DFT results

## CsCl-type YMg
r²SCAN results
⟨q_Bader⟩(Y): 1.02 e
⟨q_Bader⟩(Mg): -1.02 e

## ZrVO4 (P2_1/c)
r²SCAN+U results
⟨q_Bader⟩(Zr): 2.71 e
⟨q_Bader⟩(V): 2.25 e
⟨q_Bader⟩(O): -1.24 e